First-principles data

β-Si3N4(0001) with 6.0 NH2 and 6.0 NH per nm², reaction N-H* + N-AlMe(OiPr)* → (N)2Al(OiPr)* + CH4 (later ligand exchange; following N-H* + AlMe2(OiPr) → N-AlMe(OiPr)* + CH4; the grafted Al is bonded to one N and two NH2 of the surface), 1.50 nm² cell; r2SCAN+rVV10 (remark: other bonds change too); H-C distance at the transition state (a bond that the reaction forms): 1.39 Å; Al-N distance at the transition state (a bond that the reaction forms): 1.86 Å; N-H distance at the transition state (a bond that the reaction breaks): 1.35 Å; Al-C distance at the transition state (a bond that the reaction breaks): 2.14 Å; lower bound on the transition state's imaginary frequency: 1110 cm-1
hydroxylated m-HfO2(001) with 7.6 bridging OH per nm², reaction O-H* + O-ZnEt* → (O)2Zn* + C2H6 (later ligand exchange; following O-H* + ZnEt2 → O-ZnEt* + C2H6; the grafted Zn is bonded to two O and one OH of the surface), 1.06 nm² supercell; r2SCAN+rVV10; H-C distance at the transition state (a bond that the reaction forms): 1.40 Å; O-H distance at the transition state (a bond that the reaction breaks): 1.30 Å; Zn-C distance at the transition state (a bond that the reaction breaks): 2.11 Å; lower bound on the transition state's imaginary frequency: 1364 cm-1
a-SiO2 (4.1 OH/nm²), reaction O-H* + O-GeMe3* → (O)2GeMe2* + CH4 (later ligand exchange; following O-H* + GeMe4 → O-GeMe3* + CH4; the grafted Ge is bonded to one O of the surface), 1.45 nm² supercell; r2SCAN+rVV10 (remark: one patch of a glass that a learned potential made); H-C distance at the transition state (a bond that the reaction forms): 1.17 Å; Ge-O distance at the transition state (a bond that the reaction forms): 2.77 Å; O-H distance at the transition state (a bond that the reaction breaks): 1.66 Å; Ge-C distance at the transition state (a bond that the reaction breaks): 2.40 Å